Computed values

[r²SCAN+rVV10] amorphous Ta2O5 surface with an OH density of 4.7 nm⁻², MoCl5 adsorbed on a full inhibitor layer of aniline (bound by aniline + OH* → C6H6N* + H2O; 3.9 per nm²), less one molecule per cell,, 1.27 nm² cell (remark: one patch of a glass that a learned potential made; the adsorbed precursor is ionized, so this holds only at about one per cell; the slab has a lower form): closest Cl···H contact, Cl of the molecule to H of the surface = 1.96 Å, Mo height of the precursor above the pristine layer's top heavy atom = 1.1 Å, net Bader charge of the adsorbed molecule = -0.67 e
[r²SCAN+rVV10] amorphous SiO2 surface with an OH density of 4.1 nm⁻², HfCl4 adsorbed on a full inhibitor layer of pivalic acid (bound by tBuCOOH + OH* → C5H9O2* + H2O; 2.8 per nm²), 1.45 nm² cell (remark: one patch of a glass that a learned potential made; the slab has a lower form): closest Cl···H contact, Cl of the molecule to H of the surface = 2.48 Å, closest Hf···O contact, Hf of the molecule to O of the surface = 2.34 Å, d_min(Hf_molecule–O_inhibitor) = 2.20 Å, Hf height of the precursor above the pristine layer's top heavy atom = -2.5 Å, net Bader charge of the adsorbed molecule = -0.06 e
[r²SCAN+rVV10] amorphous Si3N4 with 4.3×10¹⁴ cm⁻² NH2 and 4.3×10¹⁴ cm⁻² NH, MoCl5 adsorbed on a full inhibitor layer of hexafluoroacetylacetone (enol) (bound by Hhfac + NH2* → C5HO2F6* + NH3; 1.7 per nm²), less one molecule per cell,, 1.16 nm² cell (remark: one patch of a glass that a learned potential made; the slab has a lower form): closest Cl···H contact, Cl of the molecule to H of the surface = 2.37 Å, closest Mo···N contact, Mo of the molecule to N of the surface = 2.27 Å, Mo height of the precursor above the pristine layer's top heavy atom = -1.2 Å, net Bader charge of the adsorbed molecule = -0.18 e
[r²SCAN+rVV10] hydroxylated monoclinic ZrO2(-111), with 4.5 bridging OH per nm², MoCl5 adsorbed on a full inhibitor layer of (dimethylamino)trimethylsilane (bound by SiMe3(NMe2) + H* → SiC3H9* + C2H7N; 3.0 per nm²), less one molecule per cell,, 1.33 nm² cell: closest Cl···H contact, Cl of the molecule to H of the surface = 2.22 Å, closest Cl···Zr contact, Cl of the molecule to Zr of the surface = 2.77 Å, closest Mo···O contact, Mo of the molecule to O of the surface = 1.96 Å, Mo height of the precursor above the pristine layer's top heavy atom = -0.6 Å, net Bader charge of the adsorbed molecule = -0.29 e